4H-Ag / DFT-HSE06 (remark: not checked against measurements) / product ρλ of resistivity and mean free path (constant mean free path, along a) 8.52 ×10⁻¹⁶ Ω m² / product ρλ of resistivity and mean free path (constant mean free path, along c) 8.89 ×10⁻¹⁶ Ω m² / product ρλ of resistivity and mean free path (constant mean free path, averaged over directions) 8.64 ×10⁻¹⁶ Ω m²